Calculated properties

HSE06 on r²SCAN geometries predicts that an O atom (bonded to 2 In and 2 Zn at 1.93 to 2.25 Å) in amorphous InGaZnO4 (defect-free, quenched sample 7) (remark: such values missed their lab check; a learned potential made the glass) has a NQCC C_Q for ¹⁷O of 1.88 MHz.
LAK on r²SCAN geometries predicts that an O atom (bonded to 3 In and 1 Ga; 2.79 Å from the defect) at interstitial H (charge -1; as a hydroxyl; nearest metals Ga at 2.4 Å, In at 2.6 Å, In at 2.6 Å, Ga at 2.8 Å and In at 2.9 Å) in amorphous InGaO_x (In/Ga = 2/1) (remark: such values missed their lab check; a learned potential made the glass; metals trap two of the electrons, and in HSE06 such forms are almost never as stable as charge +1; the sign means little, as η is near 1) has a NQCC C_Q for ¹⁷O of 2.69 MHz.